DFT results

r2SCAN+rVV10 run on orthorhombic yttrium aluminum telluride Y3AlTe6 (#36) finished: elastic constant (C44) = 15.2 GPa, elastic constant (C55) = 19.9 GPa, elastic constant (C66) = 18.9 GPa
r2SCAN+rVV10 run on Ag2PbSnBr6 (R-3) finished: electron density of states mass = 1.5 m_e, effective density of conduction states at 300 K = 4.8e+19 per cm³, distance to the next conduction band = 0.47 eV, hole mass = 0.49 m_e, hole density of states mass = 0.46 m_e, effective density of valence states at 300 K = 7.8e+18 per cm³
r2SCAN meta-GGA run on monoclinic iron silicide FeSi (#14) finished: nearest neighbours (Fe–Si) = 2.31 Å
r2SCAN+rVV10 run on K2GaAlSe4 (I-4) finished: electron density of states mass = 0.30 m_e, effective density of conduction states at 300 K = 4.2e+18 per cm³, distance to the next conduction band = 1.19 eV, hole mass = 0.80 m_e, hole density of states mass = 0.80 m_e, effective density of valence states at 300 K = 1.8e+19 per cm³